{"compound": "ScIn₃–CdZnTe₂(001) interface", "method": "r²SCAN with HSE06 band edges", "remark": "this method failed its lab check", "E_c − E_F at the interface [eV]": 0.40, "E_F − E_v at the interface [eV]": 1.07}
{"compound": "Ir₃Ni gate electrode on amorphous HfO₂", "method": "r²SCAN", "remark": "a learned potential made the glass", "Φ_m,vac (separated metal slab) [eV]": 4.875, "unrelaxed work of separation [J m⁻²]": 1.792}
{"compound": "Si in place of Ga at the interface of Pd(001) on GaAs(001)", "system": "1.56×10¹⁴ per cm²", "method": "r²SCAN", "remark": "a lone dopant may differ; an idealized interface; this method failed its lab check on Si and Ge", "energy change on moving the impurity from the main interface site to the Ga site in the bulk of GaAs [eV]": 1.79, "relative energy ΔE (substituting for Ga in GaAs atomic layer 7, main interface site = 0) [eV]": 1.50, "E_rel (replacing Ga, GaAs atomic layer 3, ref. main interface site) [eV]": 0.88, "energy change on moving the impurity from the main interface site to the Ga site in the first atomic layer of GaAs [eV]": 0.00}
{"compound": "Pm-3m Cu3Au(110) on I4/mmm CsAuCl3(112)", "method": "r²SCAN+rVV10 with HSE06 band edges", "remark": "this method failed a lab check: a barrier's change between two metals on one substrate", "E_c − E_F at the interface [eV]": 0.06, "E_F − E_v at the interface [eV]": 0.78}
{"compound": "SrCaGe(100)/MgTe(101̄0) heterojunction", "method": "r²SCAN+rVV10 with HSE06 band edges", "valence band lineup (SrCaGe measured from MgTe) [eV]": 1.86, "conduction band lineup (SrCaGe measured from MgTe) [eV]": -0.39}
{"compound": "junction between Cd₀.₅₆₂₅Mg₀.₄₃₇₅S and Al₀.₁₈₇₅Ga₀.₈₁₂₅As₀.₇₅P₀.₂₅, coherently strained to (110)-oriented Ge", "method": "HSE06 with spin–orbit coupling", "remark": "this method failed a lab check: barrier for electrons", "conduction band lineup (Al₀.₁₈₇₅Ga₀.₈₁₂₅As₀.₇₅P₀.₂₅ measured from Cd₀.₅₆₂₅Mg₀.₄₃₇₅S) [eV]": 0.427}
{"compound": "Rh(111) on BeAl2O4(101) (olivine structure)", "method": "r²SCAN+rVV10", "remark": "this method failed a lab check: a work of adhesion's change between two substrates", "work of separation [J m⁻²]": 1.39, "W_ad (capped at 2γ_metal) [J m⁻²]": 1.39, "angle of contact [deg]": 119}
{"compound": "Ni₃Sn₄(001)/Hf(101̄1) stack", "method": "r²SCAN+rVV10", "work of separation [J m⁻²]": 3.31, "shortest film–substrate distance [Å]": 2.50, "contact potential across the interface [eV]": 0.43}
{"compound": "rhombohedral LaAlO₃(101̄4) (distorted by relaxation)/IrO₂(100) stack", "method": "r²SCAN+rVV10", "remark": "this method missed its lab check", "film ε_∞,zz (z along the surface normal)": 4.42}
{"compound": "P21/m Ta2Se3(10-1) on Cmcm InVO4(001)", "method": "r²SCAN+rVV10 with HSE06 band edges", "remark": "this method failed a lab check: a barrier's change between two metals on one substrate", "E_c − E_F at the interface [eV]": 1.94, "E_F − E_v at the interface [eV]": 2.71}
{"compound": "SmRh(110)/SrTl(110) stack", "method": "r²SCAN+rVV10", "work of separation [J m⁻²]": 1.60, "shortest film–substrate distance [Å]": 2.90, "contact potential across the interface [eV]": 0.20}
{"compound": "MoB(001)/cubic C(100) Schottky contact", "method": "r²SCAN+rVV10 with HSE06 band edges", "remark": "this method failed a lab check: a barrier's change between two metals on one substrate", "E_c − E_F at the interface [eV]": 3.92, "E_F − E_v at the interface [eV]": 1.39}